Computed values

Calculations on the gas-phase dissociative electron attachment e⁻ + Sb(OMe) → Sb⁻ + OCH3 with ωB97M-V//ωB97X-D3(BJ) (remark: not checked against measurements) yield a thermochemical threshold energy at 0 K of 1.39 eV.

With r²SCAN-D4//ωB97X-D3(BJ), we obtain for the gas-phase dissociative ionization e⁻ + GaH2(NMe2) → GaH2⁺ + NMe2 + 2 e⁻ (remark: not checked against measurements) a thermochemical threshold energy at 0 K of 10.38 eV.

Calculations on the gas-phase dissociative ionization e⁻ + CHFI2 → CHI2 + F⁺ + 2 e⁻ with B2GP-PLYP-D3(BJ)//ωB97X-D3(BJ) (remark: this method's mean absolute error is over its lab check's limit) yield a thermochemical threshold energy at 0 K of 21.72 eV.

Calculations on the gas-phase dissociative electron attachment e⁻ + BHMeCl → BHCl + CH3⁻ with r²SCAN-D4//ωB97X-D3(BJ) (remark: not checked against measurements) yield a thermochemical threshold energy at 0 K of 4.31 eV.

With CCSD(T)//ωB97X-D3(BJ), we obtain for the gas-phase dissociative electron attachment e⁻ + AlMe2(O2CH) → AlMe2 + O2CH⁻ (remark: not checked against measurements) a thermochemical threshold energy at 0 K of 2.61 eV.

With PBE0-D3(BJ)//ωB97X-D3(BJ), we obtain for the gas-phase dissociative ionization e⁻ + B(SH)3 → B(SH)2 + SH⁺ + 2 e⁻ (remark: not checked against measurements) a thermochemical threshold energy at 0 K of 14.58 eV.

Calculations on dissociative ionization of gaseous FeO(OH)2 to FeO(OH)⁺ + OH + 2e⁻ by electron impact with r²SCAN-D4//ωB97X-D3(BJ) (remark: not checked against measurements) yield a thermochemical threshold energy at 0 K of 12.60 eV.

Calculations on the CF3CFCF + F⁻ channel of DEA to gaseous C3F6 (parent molecule: hexafluoropropene) with CCSD(T)//ωB97X-D3(BJ) (remark: not checked against measurements) yield a thermochemical threshold energy at 0 K of 2.05 eV.

Calculations on electron-impact production of F⁺ from gaseous RuF with neutral Ru and 2 free electrons in the final state with r²SCAN-D4//ωB97X-D3(BJ) (remark: not checked against measurements; includes a large, rough spin-orbit shift; an atom's spin-orbit lowering may be too small) yield a thermochemical threshold energy at 0 K of 21.91 eV.

Calculations on the gas-phase ion-pair dissociation e⁻ + AsHBr2 → AsHBr⁺ + Br⁻ + e⁻ with CCSD(T)//ωB97X-D3(BJ) (remark: not checked against measurements) yield a thermochemical threshold energy at 0 K of 7.98 eV.

With CCSD(T)//ωB97X-D3(BJ), we obtain for non-resonant production of the fragment ion pair Pt⁺ + OH⁻ by electron impact on gaseous Pt(OH) (remark: not checked against measurements) a thermochemical threshold energy at 0 K of 10.15 eV.

Calculations on the gas-phase ion-pair dissociation e⁻ + InClI → InI⁺ + Cl⁻ + e⁻ with B2GP-PLYP-D3(BJ)//ωB97X-D3(BJ) (remark: not checked against measurements) yield a thermochemical threshold energy at 0 K of 7.16 eV.

With r²SCAN-D4//ωB97X-D3(BJ), we obtain for the gas-phase dissociative electron attachment e⁻ + HfH(NMe2)3 → Hf(NMe2)3 + H⁻ (remark: not checked against measurements) a thermochemical threshold energy at 0 K of 2.76 eV.

Calculations on the gas-phase dissociative ionization e⁻ + C2F5CH=CH2 → CH2CHCF2⁺ + CF3 + 2 e⁻ (parent molecule: 3,3,4,4,4-pentafluoro-1-butene) with B2GP-PLYP-D3(BJ)//ωB97X-D3(BJ) (remark: this method's mean absolute error is over its lab check's limit) yield a thermochemical threshold energy at 0 K of 11.13 eV.

Calculations on the gas-phase ion-pair dissociation e⁻ + TaO2H → TaO2⁺ + H⁻ + e⁻ with r²SCAN-D4//ωB97X-D3(BJ) (remark: not checked against measurements) yield a thermochemical threshold energy at 0 K of 11.00 eV.

With CCSD(T)//ωB97X-D3(BJ), we obtain for the gas-phase ion-pair dissociation e⁻ + SiCl2(NCO) → SiCl(NCO)⁺ + Cl⁻ + e⁻ (remark: not checked against measurements) a thermochemical threshold energy at 0 K of 8.67 eV.

With ωB97M-V//ωB97X-D3(BJ), we obtain for the reaction Mo(C6H6)2(g) + e⁻ → Mo(C6H6)(g) + C6H6⁺(g) + 2e⁻ (remark: not checked against measurements) a thermochemical threshold energy at 0 K of 12.41 eV.

Calculations on the gas-phase dissociative ionization e⁻ + Si(NMe2)3(OMe) → Si(NMe2)2(OMe)⁺ + NMe2 + 2 e⁻ with r²SCAN-D4//ωB97X-D3(BJ) (remark: not checked against measurements) yield a thermochemical threshold energy at 0 K of 9.31 eV.

With r²SCAN-D4//ωB97X-D3(BJ), we obtain for the gas-phase dissociative electron attachment e⁻ + Hnacnac → CH3NC(CH3)CHC(CH3)NH + CH3⁻ (parent molecule: N,N'-dimethyl-2,4-pentanediimine (enamine)) (remark: not checked against measurements) a thermochemical threshold energy at 0 K of 3.00 eV.

With PBE0-D3(BJ)//ωB97X-D3(BJ), we obtain for the gas-phase dissociative ionization e⁻ + CoO(OH)2 → Co(OH)2 + O⁺ + 2 e⁻ (remark: not checked against measurements) a thermochemical threshold energy at 0 K of 16.11 eV.

With r²SCAN-D4//ωB97X-D3(BJ), we obtain for the gas-phase dissociative electron attachment e⁻ + MnMe(CO)3 → Mn(CO)3⁻ + CH3 (remark: not checked against measurements; the double hybrid and the other functionals disagree; a ground state's spin is unsure) a thermochemical threshold energy at 0 K of 0.47 eV.

With CCSD(T)//ωB97X-D3(BJ), we obtain for the gas-phase dissociative ionization e⁻ + Ta(O)H2 → Ta(O)H⁺ + H + 2 e⁻ (remark: not checked against measurements; some of this molecule's thresholds have a large triples correction; a ground state's spin is unsure) a thermochemical threshold energy at 0 K of 10.94 eV.

With ωB97M-V//ωB97X-D3(BJ), we obtain for the gas-phase ion-pair dissociation e⁻ + LaCl3(OH2) → LaCl2(OH2)⁺ + Cl⁻ + e⁻ (remark: not checked against measurements) a thermochemical threshold energy at 0 K of 7.22 eV.

Calculations on the gas-phase dissociative ionization e⁻ + BMe(OH)2 → BMe(OH)⁺ + OH + 2 e⁻ with ωB97M-V//ωB97X-D3(BJ) (remark: not checked against measurements) yield a thermochemical threshold energy at 0 K of 12.38 eV.